DFT results

non-crystalline ZrO2, one N2 molecule, bottleneck of one cell, ring = 5 Zr + 5 O, d(bottleneck center–nearest atom) = 1.2 Å in the unperturbed host, guest–host d_min = 2.21 Å for N···O by r2SCAN+rVV10 (remark: a learned potential made the glass; bonds of the glass change; for the intact gas, which may also react with the glass) => length of the hop over the barrier 4.8 Å, largest net move of an atom of the glass in the hop over the barrier 2.0 Å, barrier of that single hop from its shallower side (at coarser settings) 0.73 eV, barrier of that single hop from its deeper side (at coarser settings) 3.44 eV